Simulation summary

formula & symmetry & theory & result \\
\hline
V6P2N & C2/m & r²SCAN & states at the Fermi level per eV per atom of its element (V 3d) 0.79; states at the Fermi level per eV per atom of its element (P 3p) 0.055; states at the Fermi level per eV per atom of its element (N 2p) 0.062 \\
tin antimonide Sn$_4$Sb$_3$ & R-3m & r2SCAN+rVV10 & states at the Fermi level per eV per atom of its element (Sn 5s) 0.086; states at the Fermi level per eV per atom of its element (Sn 5p) 0.19; states at the Fermi level per eV per atom of its element (Sb 5s) 0.022; states at the Fermi level per eV per atom of its element (Sb 5p) 0.30 \\
Ta3Pd7Au2 & I4/mmm & r²SCAN & states at the Fermi level per eV per atom of its element (Ta 5d) 1.00; states at the Fermi level per eV per atom of its element (Pd 4d) 0.14; states at the Fermi level per eV per atom of its element (Au 5d) 0.099 \\
Ir-Hg-In compound IrHgIn$_3$ & Pm-3m & r²SCAN & states at the Fermi level per eV per atom of its element (Ir 5d) 0.35; states at the Fermi level per eV per atom of its element (Hg 5d) 0.003; states at the Fermi level per eV per atom of its element (In 5s) 0.011; states at the Fermi level per eV per atom of its element (In 5p) 0.25 \\
Mg3In & R-3m & r²SCAN & states at the Fermi level per eV per atom of its element (In 5s) 0.077; states at the Fermi level per eV per atom of its element (In 5p) 0.65 \\
zirconium iron cobalt arsenide Zr$_4$FeCoAs$_2$ & Pm & r²SCAN & states at the Fermi level per eV per atom of its element (Zr 4d) 0.63; states at the Fermi level per eV per atom of its element (Fe 3d) 0.53; states at the Fermi level per eV per atom of its element (Co 3d) 0.59; states at the Fermi level per eV per atom of its element (As 4s) 0.014; states at the Fermi level per eV per atom of its element (As 4p) 0.097 \\
Ba3ZnTe2O9 & P-3m1 & r²SCAN & states at the Fermi level per eV per atom of its element (Ba 5d) 0.001; states at the Fermi level per eV per atom of its element (Zn 3d) 0.002; states at the Fermi level per eV per atom of its element (Te 5s) 0.035; states at the Fermi level per eV per atom of its element (Te 5p) 0.010; states at the Fermi level per eV per atom of its element (O 2p) 0.014 \\
Y4InAsTe2 & P2/m & r2SCAN+rVV10 & states at the Fermi level per eV per atom of its element (Y 4d) 0.34; states at the Fermi level per eV per atom of its element (In 5s) 0.002; states at the Fermi level per eV per atom of its element (In 5p) 0.37; states at the Fermi level per eV per atom of its element (As 4s) 0.001; states at the Fermi level per eV per atom of its element (As 4p) 0.042; states at the Fermi level per eV per atom of its element (Te 5s) 0.002 \\
CuAl2-type Ta2Ni & I4/mcm & r²SCAN & states at the Fermi level per eV per atom of its element (Ta 5d) 0.84; states at the Fermi level per eV per atom of its element (Ni 3d) 0.41 \\
Li-Zn compound Li$_3$Zn$_2$ & R-3m & r²SCAN & states at the Fermi level per eV per atom of its element (Zn 3d) 0.005 \\
AgSnSeS & P4mm & r2SCAN+rVV10 & states at the Fermi level per eV per atom of its element (Ag 4d) 0.18; states at the Fermi level per eV per atom of its element (Sn 5s) 0.16; states at the Fermi level per eV per atom of its element (Sn 5p) 0.18; states at the Fermi level per eV per atom of its element (Se 4p) 0.22; states at the Fermi level per eV per atom of its element (S 3p) 0.41 \\
Hf-Fe-Al compound HfFe$_8$Al$_3$ & P3m1 & r²SCAN & states at the Fermi level per eV per atom of its element (Hf 5d) 0.33; states at the Fermi level per eV per atom of its element (Fe 3d) 0.52; states at the Fermi level per eV per atom of its element (Al 3p) 0.20 \\
Pa$_2$Rb$_3$H$_2$O$_5$ & I4/mmm & r²SCAN & states at the Fermi level per eV per atom of its element (Pa 6d) 0.010; states at the Fermi level per eV per atom of its element (Pa 5f) 5.20; states at the Fermi level per eV per atom of its element (O 2p) 0.001; states at the Fermi level per eV per atom of its element (H 1s) 0.00 \\
Ta-Fe-Pt compound TaFePt$_2$ & P4/mmm & r²SCAN & states at the Fermi level per eV per atom of its element (Ta 5d) 0.77; states at the Fermi level per eV per atom of its element (Fe 3d) 0.94; states at the Fermi level per eV per atom of its element (Pt 5d) 0.23 \\
Hf-Zr-Zn compound HfZr$_4$Zn$_3$ & P4/mmm & r²SCAN & states at the Fermi level per eV per atom of its element (Hf 5d) 0.79; states at the Fermi level per eV per atom of its element (Zr 4d) 0.84; states at the Fermi level per eV per atom of its element (Zn 3d) 0.009 \\
yttrium hafnium zirconium phosphide YHfZr$_2$P$_4$ & P2/m & r²SCAN & states at the Fermi level per eV per atom of its element (Y 4d) 0.27; states at the Fermi level per eV per atom of its element (Hf 5d) 0.55; states at the Fermi level per eV per atom of its element (Zr 4d) 0.82; states at the Fermi level per eV per atom of its element (P 3p) 0.12 \\